First-principles data

Task: estimate the a mean-field microkinetic model on optB88-vdW//rev-vdW-DF2 (worse than guessing on published processes) result for three-step thermal Ru ALD (Ru(acac)3 → NH₃ → H₂) on Ru(0001) (doses: 10 Pa for 2 s then 100 Pa for 10 s then 100 Pa for 10 s, with 5 s purges, acac: acetylacetonate) (remark: this model missed its lab check; the model has no sink for the precursor's carbon, so any that stays limits growth; self-limited growth, with solid C favoured).
Answer: net Ru gain per ALD cycle at a substrate temperature of 200 °C 0.25 atoms/nm² and net Ru gain per ALD cycle at a substrate temperature of 300 °C 0.52 atoms/nm²